First-principles data

tetragonal CaYBe4Si4 (P4/mmm, no. 123) / DFT-r2SCAN / density 3.09 g/cc / ΔE vs. competing phases 92 meV per atom / energy of cohesion 4.29 eV per atom / density of states at the Fermi energy 0.34 per eV per atom
rhombohedral BaSn4P5 (R-3m, no. 166) / DFT-r2SCAN / ΔEf -0.2 eV per atom
RbCaI3 (Pm-3m) / DFT-r2SCAN / atomic volume 47 Å3/atom
rhombohedral NaInSe2 (R-3m, no. 166), temperature: 600, carriers: electrons, doping: 19 / strained cells' stresses (r2SCAN+rVV10) / AMSET input longitudinal modulus 84 GPa
B2 YRh (Pm-3m, no. 221) / DFT-PBEsol / ρ(300 K) 7 μΩ cm
hexagonal Hf6RuAl2 (P-62m, no. 189) / PET-MAD, Reuss's bound at 300 K (on a structure that the potential relaxed and DFT didn't) / MLFF Reuss bound on the bulk modulus at room temperature 109 GPa
hexagonal GeSb2Te4 (R-3m) / r2SCAN+D4 / atomic volume 31 Å3/atom
K2Na2Ag2Se3 (I4mm) / DFT-HSE06 / computed VBM–CBM gap 1.6 eV
tetragonal VBeAl2 (I4/mmm, no. 139) / DFT-r2SCAN / maximum local moment m_max 0.92 μ_B / spontaneous magnetization 0.21 T / magnitude of the spin polarization at the Fermi level 77 % / energy gain of the FM state over the most stable alternative spin configuration 24.7 meV per magnetic atom
tetragonal TlCuMgTe2 (I-4m2, no. 119) / r2SCAN+rVV10 / lowest optic-mode frequency ω_opt,min 29 cm^-1 / maximum zone-center phonon frequency with LO-TO splitting 298 cm^-1 / frequency of Tl vibrating in phase with its periodic images 34 cm^-1
KIrO3 (Cmcm) / DFT-r2SCAN / computed VBM–CBM gap 0.0 eV
Mg3MoN4 (I-42m) / DFT-r2SCAN / atomic volume 13 Å3/atom